{"formula": "hydroxylated rutile SnO2(110), with 4.7 terminal OH and 4.7 bridging OH per nm²", "case": "ordered monolayer of the aminosilane C14H16F17NSi (O-H* + R-SiMe2(NMe2) → O-SiMe2R* + HNMe2, R = 1H,1H,2H,2H-perfluorodecyl)", "xc": "rev-vdW-DF2", "remark": "not checked against measurements; sensitive to the slab's thickness; a small difference, which magnifies errors", "grafting energy per additional molecule between grafting densities of 2.33 and 3.11 nm⁻² (negative = favourable) [eV]": 0.6}
{"formula": "amorphous Al2O3/amorphous InGaZnO4 heterostructure", "case": "O atom (bonded to 1 Ga at 1.99 Å, 2 Zn at 2.03 to 2.04 Å and 1 Sn at 2.17 Å; bonded to the added Sn; 2.4 Å into the amorphous InGaZnO4 from the interface) at Sn on Ga's site with added H (charge +2; 2.0 Å into the amorphous InGaZnO4 from the interface) in a stack", "xc": "HSE06 ΔSCF", "remark": "atoms' shifts narrowly missed their lab check; one small model of the interface; includes a wider rearrangement of the stack", "change in the same atom's O 1s binding energy on introducing the defect [eV]": 0.78}